formula; symmetry; case; method; remark; result
HfO2(001) (monoclinic, clean surface); -; ordered monolayer of the carboxylic acid C13H23F3O2 (R-COOH → RCOO* + H*, R = 12,12,12-trifluorododecyl, H* on a surface anion), coverage 3.79 molecules nm⁻², 1 per surface cell; rev-vdW-DF2; "this kind of calculation missed its lab check; includes a rearrangement of the surface"; monolayer thickness (from the uncoated surface's top atom to the molecules', not counting H) 12.7 Å
amorphous oxide with a metal composition of In:Ga:Zn = 2:1:3; -; Zn atom (bonded to 4 O at 1.97 to 2.00 Å), quenched structure 4, no defects; r2SCAN with semicore states; "such values missed their lab check; a learned potential made the glass"; quadrupole coupling C_Q of ⁶⁷Zn -10.2 MHz
amorphous LaAlO3; -; reaction Al-O + H2 → Al-H + H-O of one molecule with one Al-O bond, mean over 3 typical bonds; rev-vdW-DF2 on r2SCAN+rVV10 geometries; "barely checked against measurements; a learned potential made the glass; probably about 0.2 eV too low, to judge by coupled cluster on molecules; the search is unsure in glasses with a metal; many such bonds gave no path; at some sites the attacked bond doesn't fully break"; transition-state energy (relative to the free gas and the empty glass) 2.31 eV
(2×1) Si(100) with one hydrogen atom chemisorbed on each atom of the surface dimers; -; "etch step (*Si)2SiBr2 → the surface without it + SiBr2(g) (SiBr2 leaving; once the site has reacted with 1 HBr), simulation cell of 1.18 nm²"; r2SCAN+rVV10; "the saddle covers only part of the step; so low a frequency is only rough"; lower bound on the transition state's imaginary frequency 124 cm-1
fluorinated α-Al2O3(0001), with 10.2 F per nm²; -; reaction Al(CH3COO)* + 2 F* → Al vacancy + AlF2(CH3COO)(g) at a top Al atom (originally bonded to 3 F and 3 O), in a rebuilt form of the surface, 1.37 nm² cell; HSE06-D3(BJ)//r2SCAN+rVV10; "not checked against measurements; the surface has many rebuilt forms, and lower ones may exist"; desorption energy of the etch product 5.50 eV
AlH(CH3)2* → Al(CH3)2* + H* step on Al/Ni-terminated NiAl(110) carrying 3.0 preadsorbed N,N'-dimethylacetamidinate (Me-amd) ligands per nm²; -; 1.64 nm² cell, Me-amd: N,N'-dimethylacetamidinate; optB88-vdW//rev-vdW-DF2; this method puts whole depositions too far uphill; reaction energy (each species adsorbed separately) -0.64 eV
a shorted capacitor of polar (Pca21) Hf0.5Zr0.5O2 (001) between RuAl(110) electrodes; -; 8 cation planes thick, ordered alloy, CsCl-type RuAl strained to fit the film, abrupt single-domain model, polarization counted from cubic fluorite, with 1/2 O removed and 1/2 F added for each outermost cation at its top interface, polarized toward the top interface; PBEsol on r2SCAN+rVV10 geometries; "not checked against measurements; includes any change in the interface's reconstruction"; energy change from the stoichiometric interface (relative to O2 and F2 at 0 K, uncorrected) -0.11 eV per O replaced
fluorinated bixbyite In2O3(111), F areal density 3.4 × 10¹⁴ cm⁻²; -; reaction In* + 3 F* + en(g) → In vacancy + InF3(en)(g) (en = ethylenediamine) at a top In atom (originally bonded to 3 O and 3 F), surface area of 1.78 nm² per cell; RPBE//r2SCAN+rVV10; not checked against measurements; overall reaction energy per atom removed 2.32 eV
free-standing (111) slab of polar orthorhombic (Pca21) HfO2 with 6 cation layers; -; polar axis along c, 1×2 supercell (90 Å²) with 2 OH⁻ adsorbed on the positive surface and 2 H⁺ on the negative surface, 2 Al substituting for Hf and 1 oxygen vacancy, dopants in the outermost cation layer of the negative polar surface; r2SCAN+rVV10; "not checked against measurements; includes a lasting rearrangement of the host"; "mean effective coordination number of Al 4.4; mean bond length of Al 1.837 Å; mean Bader charge of Al 2.49 e; shortest distance from Al to Al 3.07 Å; shortest distance from Al to O vacancy 2.49 Å; mean change in the bond vectors far from the dopants 0.00 Å"
monoclinic ZrO2; P21/c, no. 14; ruthenium at the zirconium position (Ru_Zr), charge -1, spin 1/2, about C1 symmetry, nucleus: Ru with 6 O at 1.99 to 2.23 Å, part of the defect and with the most spin; HSE06; "transition-metal guests' couplings missed their lab check; the orbital term is left out, and may be large"; "isotropic ¹⁰¹Ru hyperfine coupling a 73.3 MHz; axial ¹⁰¹Ru hyperfine coupling b (A∥ = a + 2b) 29.2 MHz"
wurtzite AlN; P63mc; Be on Al's site next to Ca on Al's site, charge -1, spin 1/2, about C1 symmetry, nucleus: Be with 4 N at 1.79 to 1.82 Å, part of the defect, 1.79 Å from the atom with the most spin; HSE06; -; net p spin on the atom (in its PAW sphere) -0.006 electrons
pre-reaction complex of the gas-phase protolysis Ti(OH)2I2 + H2O → Ti(OH)3I + HI; -; multiplicity = 1; ωB97X-D3(BJ); -; "H-I distance (bond that the reaction forms) 2.75 Å; H-I Mayer bond order (bond that the reaction forms) 0.04"
otherwise clean 2×2 reconstruction of the GaAs(111)A face; -; "reaction PH3(g) + CH3* → PH2* + CH4(g) (exchange with a surface group; the molecule's H atom bonds to the surface group's C atom, and the rest of the molecule stays on the surface) at a surface Ga atom, neighbouring As site occupied by H, cell area 1.66 nm²"; r2SCAN+rVV10; not checked against measurements; "adsorption energy before reaction (negative if bound) -0.65 eV; reaction energy (from the separated reactants to the separated products) -0.76 eV; reaction energy (from the separated reactants to the adsorbed products, before desorption) -0.94 eV; desorption energy of the gaseous product 0.17 eV"
amorphous oxide with a metal composition of In:Ga:Zn = 1:4:1; -; O atom (bonded to 1 In and 2 Ga at 1.88 to 2.17 Å), quenched structure 7, no defects; LAK on r2SCAN geometries; "such values missed their lab check; a learned potential made the glass"; quadrupole coupling C_Q of ¹⁷O 5.02 MHz
m-HfO2(001)/a-SiO2 heterostructure; -; "O atom (bonded to 1 Si at 1.60 Å and 1 Hf at 1.97 Å with an angle of 136°; 2.5 Å from the defect's centre; 0.8 Å into the amorphous SiO2 from the interface) at interstitial H (charge -1; 1.5 Å into the amorphous SiO2 from the interface) in a stack"; HSE06; "one small model of the interface; atoms move off their sites"; intrinsic-atomic-orbital (IAO) charge of O (ground state) -0.84 e
amorphous oxide with a metal composition of In:Ga:Zn = 1:3:2; -; O atom (neighbours Ga at 1.91 Å (which has 4 O), Zn at 1.97 Å (3 O), Zn at 2.15 Å (4 O), In at 2.16 Å (5 O)), melt-quench model no. 8, without defects, 1 eV smearing, energy calibration from the experimental ZnO peak position; LAK with a full core hole on r2SCAN geometries; "not checked against measurements; a learned potential made the glass"; "peak cross-section of the O K-edge absorption (1st of 2 peaks) 1.04 Mb; peak cross-section of the O K-edge absorption (2nd of 2 peaks) 0.76 Mb"
O dangling bond (backed by one Si) with F in place of the O near the interface of SiO2 on Si0.5Ge0.5(001) strained to Si; -; d_int = 5.5 Å (in a-SiO2, from interface #1); HSE06; "one site in one model; not checked against measurements"; passivation reaction energy (negative if exothermic) exchanging atoms with F2 molecules and O2 molecules (Fermi level at mid-gap of Si0.5Ge0.5) -2.81 eV
Au; Fm-3m; free-standing 0.71 nm thick (111) film, 3 atomic layers, with 6.8 N atoms/nm² adsorbed in an ordered layer on the top face, 300 K, current along [1-21]; RPBE on rescaled r2SCAN geometries; not checked against measurements; "ballistic conductance per width 5.19 G₀/nm; ballistic conductance per cross-sectional area 0.553 ×10¹⁵ S/m²; ratio to the bulk's ballistic conductance per area 0.661; ratio to the bulk's conductivity (at the same constant relaxation time) 0.341; ratio to the clean film's ballistic conductance (along the same crystal direction) 0.637"
an extra Ir atom in amorphous Y2Si2O7; -; charge -1, Fermi level at mid-gap, mean over cells' lowest sites; PBEsol on r2SCAN geometries; "not checked against measurements; a learned potential made the glass; the glass settled further in some cells"; "solution energy (against bulk Ir) 4.58 eV; solution energy (against a free Ir atom) -3.80 eV"
hexagonal La2O3; P-3m1; Sn on La's site, charge -2, spin 1/2, about C1 symmetry, nucleus: O with 5 La at 2.40 to 2.83 Å, 3.41 Å from the atom with the most spin; HSE06; this charge is never the stable one; "principal ¹⁷O hyperfine value (smallest in size) -6.16 MHz; principal ¹⁷O hyperfine value (middle in size) -6.22 MHz; principal ¹⁷O hyperfine value (largest in size) -12.6 MHz; core-polarization part of the isotropic ¹⁷O hyperfine coupling 1.71 MHz"
aqueous-phase deprotonation step [Sn(C6H4O2)(H2O)2] → [Sn(C6H4O2)(OH)]⁻ + H2O + H⁺; -; ligand, in any protonation state: catecholate; ωB97M-V/SMD//B3LYP-D4 with 12 explicit outer waters; "this method missed its lab check; the method's mean absolute error on like measurements is 1.6 log units"; "pKa at 25 °C 6.7; standard Gibbs energy of reaction at 25 °C 38.0 kJ/mol"
wurtzite GaN with 33.3% Gd on the cation sublattice; -; (0001) film, -2% biaxial strain, one Ga32Gd16N48 SQS, lowest-barrier unconstrained switching path found, 48 f.u.; r2SCAN; not checked against measurements; switching barrier 41.1 meV per formula unit
α-cristobalite SiO2(101) at a surface fluorine density of 4.9 nm⁻²; -; ligand transfer F* + Ga(NMe2)3 → NMe2* + GaF(NMe2)2, which hands NMe2 to a top Si atom (originally bonded to 3 O and 1 F), surface area of 1.63 nm² per cell; r2SCAN+rVV10; -; length of the new N-Si bond in the product 1.68 Å
TiB2; P6/mmm, no. 191; chlorine interstitial migration, slowest direction, parallel to [001]; r2SCAN + harmonic transition-state theory; "not checked against measurements; the barrier for three-dimensional diffusion is at rougher settings; one hop wasn't confirmed by a DFT saddle, so a barrier may be higher; most of the impurity would be trapped at vacancies, so a measured diffusivity would be lower"; "log10 of the diffusivity in m²/s (100 °C) -35.0; log10 of the diffusivity in m²/s (400 °C) -22.1; log10 of the diffusivity in m²/s (800 °C) -16.2; activation energy of diffusion (Arrhenius slope at 400 °C) 2.14 eV; log10 of the diffusion prefactor D0 in m²/s (400 °C) -6.1"
Sc,P-codoped polar orthorhombic Hf0.5Zr0.5O2 (Pca2₁) with 3.12% Sc and 3.12% P on the cation sites; -; fully relaxed, one Hf15Zr15ScPO64 SQS, lowest unconstrained polarization switching pathway found for 32 f.u.; LDA; not checked against measurements; switching barrier 38.4 meV per formula unit
reorganized amorphous Si3N4 network with fluorine and NH present; -; one impact of a neutral 5 eV O atom, normal incidence, aim point 0.1 Å from the highest-lying Si, line–atom distances 0.69 Å (F, 0.6 Å above top) and 0.10 Å (Si, 0.8 Å below top), 0 K slab, at the peak of the force on the projectile; RPBE on r2SCAN geometries; "not checked against measurements; one trajectory, not a mean; a learned potential made the glass"; potential energy (relative to the slab at rest and the projectile far away) 2.34 eV
Ga dangling bond back-bonded to three As atoms near the Al2O3/In0.5Ga0.5As(110) interface; -; 1.2 Å into the In0.5Ga0.5As from interface 1, the upper (110) face of In0.5Ga0.5As against Al2O3, total charge 0, reaction: Ga-H + H2O → Ga-OH + H2; RPBE + transition-state theory with a kT/h prefactor; "one path at one site in one model; the products have a lower arrangement; not checked against measurements"; "log10 of the zero-point-corrected reverse rate per second (at 125 °C) 2.8; log10 of the zero-point-corrected reverse rate per second (at 400 °C) 7.2"
3C-SiC; -; complex formed by boron at the silicon position and a carbon antisite on the silicon site (B_Si–C_Si), 3C polytype, charge 0, spin 1/2, about Cs symmetry, nucleus: Si with 4 C at 1.88 to 1.92 Å, 4.32 Å from the atom with the most spin; HSE06; the isotropic part lacks core polarization; "principal ²⁹Si hyperfine value (smallest in size) -9.38 MHz; principal ²⁹Si hyperfine value (middle in size) -9.63 MHz; principal ²⁹Si hyperfine value (largest in size) -15.2 MHz"
atomistic model 3 of SiO2 on the (001) surface of silicon; -; "Si atom (bonded to 3 O at 1.61 to 1.62 Å and 1 Cl at 2.03 Å; bonded to the added Cl; 3.7 Å into the amorphous SiO2 from the interface) at an O dangling bond (backed by one Si) with Cl in place of the O (charge 0; 5.5 Å into the amorphous SiO2 from the interface) in a stack"; r2SCAN ΔSCF on HSE06 geometries; "atoms' shifts narrowly missed their lab check; one small model of the interface; the frozen core made Si's shifts 12% too large in test molecules; includes this model's interface dipole"; core-level Si 2p binding-energy shift (relative to the mean line inside the Si without the defect) 4.29 eV
exchange reaction WH2Cl3(g) + AlH3(g) → WH3Cl2(g) + AlH2Cl(g); -; -; ωB97X-D3(BJ); a structure keeps a stray imaginary mode; "W-Cl distance (reacting bond in the first reactant) 2.26 Å; W-Cl Mayer bond order (reacting bond in the first reactant) 1.14; Hirshfeld charge on the W in the first reactant 0.44 e"
reaction SiF3-H + OH⁻ in water with N(CH3)4⁺, breaking the Si-H bond; -; associative route in 1 M pre-associated etchant with 3 extra explicit solvent waters; LC-ωPBE-D3(BJ)/SMD//B3LYP-D4; "this method missed its lab check; in ωB97M-V/SMD it lies below a neighboring minimum, so is no barrier from that side"; Gibbs energy of the second transition state relative to the separated reactants (Si-O forms, 25 °C) -47.4 kJ/mol
ordered Ga0.5Al0.5Sb; P-4m2, no. 115; scandium at the aluminum position (Sc_Al), ordered alloy, under the most favorable growth conditions for the defect, Δμ_Sc = -2.27 eV and Δμ_Al = -0.48 eV relative to the elemental phases; r2SCAN+rVV10 with HSE06 band edges; not checked against measurements; "formation energy with Fermi level at valence band top (charge 0) 1.62 eV; formation energy with Fermi level at valence band top (charge -1) 3.11 eV; formation energy with Fermi level in mid gap 1.62 eV"